{"formula": "(110) Al₄NiPtRu₂ surface", "sg": "P4mm, #99", "case": "4.3 Å slab", "xc": "GGA-PBEsol", "specific surface energy [J m-2]": 2.17}
{"formula": "(010) Mo₃Nb₂Ta surface", "sg": "Amm2, #38", "case": "8.0 Å slab", "xc": "HSE", "remark": "doubtful: it includes the strain energy of another functional's geometry", "specific surface energy [J m-2]": 3.26}
{"formula": "(010) Pb₅SSe₂Te₂ surface", "sg": "I4mm, #107", "case": "9.3 Å slab", "xc": "PET-OMat-S (machine-learned potential)", "specific surface energy [J m-2]": 0.16}
{"formula": "(11-20) CdCaPH surface", "sg": "P6₃mc, #186", "case": "10.5 Å slab", "xc": "BEEF-vdW", "remark": "doubtful: it includes the strain energy of another functional's geometry", "specific surface energy [J m-2]": 0.70}